Calculated properties

Task: estimate the r²SCAN result for an O vacancy near the interface of nitrided SiO2 on the polar faces of 4H-SiC (4.6 Å into the amorphous SiO2 from interface 1, the Si face, (0001), of 4H-SiC against nitrided SiO2, at a site bonded to 2 Si) (remark: one site in one model; a metastable level in HSE06; the same calculation in HSE06 missed its lab check).
Answer: ε(+2/+1) − E<sub>VBM</sub>, 4H-SiC 0.01 eV

Task: estimate the HSE06 result for wurtzite GaN with Zn on 12.5% of the cation sites and Sn on 12.5% of the cation sites (stress-free, one quasi-random Ga36Zn6Sn6N48 cell, single domain) (remark: the same calculation in r2SCAN+rVV10 missed its lab check).
Answer: d33 3.5 pm/V, d31 -1.7 pm/V, d15 -3.5 pm/V and effective piezoelectric coefficient d33,f of a clamped film along c 2.52 pm/V

Q: What does transition-state theory on rev-vdW-DF2//r2SCAN+rVV10 give for the reaction [CH3O3S]* + Hf(NMe2)4 → NMe2* + [CH3O3S]Hf(NMe2)3* (Hf(NMe2)4 = tetrakis(dimethylamido)hafnium) at a full inhibitor layer of methanesulfonic acid (bound by MeSO3H → CH3SO3* + ½ H2; 6.1 per nm²) on bare W(110) surface (1.48 nm² cell, gas at 10 Pa) (remark: not checked against measurements; an inhibitor lifts off the surface, over an unknown barrier; from a constrained structure, not a true saddle; includes a rearrangement of the surface; with estimated vibrations)?
A: The lg(k/s⁻¹) for the reaction starting from the adsorbed state, 250 °C is -58.9.

Q: What does transition-state theory on RPBE with PBEsol's prefactor give for an isolated Co adatom on Cu(100) whose top layer contains Mn at a fraction of 1/4 (remark: not checked against measurements; the added element's arrangement is assumed)?
A: The jump rate per path along the easiest diffusion direction at 25 °C is 160 s⁻¹, the jump rate per path along the easiest diffusion direction at 100 °C is 20000 s⁻¹, the jump rate per path along the easiest diffusion direction at 250 °C is 5e+06 s⁻¹ and the jump rate per path along the easiest diffusion direction at 400 °C is 1.1e+08 s⁻¹.

Task: estimate the r²SCAN result for In vacancy with 2 added H atoms near the amorphous HfO<sub>2</sub>/amorphous In<sub>3</sub>GaZn<sub>2</sub>O<sub>8</sub> interface (3.2 Å into the amorphous In3GaZn2O8 from interface 1) (remark: one site in one model; includes a wider rearrangement of the stack; not checked against measurements).
Answer: BE (positive if bound) vs. 2 separate interstitial H 6.3 Å into a-In<sub>3</sub>GaZn<sub>2</sub>O<sub>8</sub>, E<sub>F</sub> set at the a-In<sub>3</sub>GaZn<sub>2</sub>O<sub>8</sub> VBM 0.35 eV

Task: estimate the r2SCAN + transition-state theory result for H_i defect in amorphous In-Ga-Zn oxide, cation ratio In:Ga:Zn = 1:2:1 (171-atom sample no. 3) (remark: a learned potential made the glass; the activation energy is too high, to judge by measurements).
Answer: activation energy E<sub>a</sub> for diffusion of the defect with charge +1 between 100 and 400 °C 1.27 eV and Arrhenius pre-exponential of the diffusivity as log10(D<sub>0</sub> in cm²/s), q = +1, T = 100–400 °C -1.1

Task: estimate the r2SCAN + T-matrix and Boltzmann transport result for Rh on Si's site in 3C-SiC (F-43m) (charge +1, no free-carrier scattering) (remark: this method missed its lab check on dopants that give free carriers; the defect's scattering is probably a little low; may not be converged in the phonon mesh; rough, as it's largely extrapolated to long waves).
Answer: lattice thermal conductivity at 300 K for a defect concentration of 1 × 10²¹ cm⁻³ 78.0 W/mK

Q: What does PBEsol + Landauer transport give for C occupying an interstitial site at the (011) twin boundary of C54-structured TiSi<sub>2</sub> (3.53 solute atoms per nm², with a the shortest axis and c the longest) (remark: the same calculation in r2SCAN missed its lab check on pure metals' clean boundaries)?
A: The solute-induced increase in specific grain boundary resistance is 1.23 fΩ m², the specific resistance is 2.01 fΩ m², the R̄ is 55.1 % and the specific Landauer conductance (per unit area) is 0.2745 ×10¹⁵ S/m².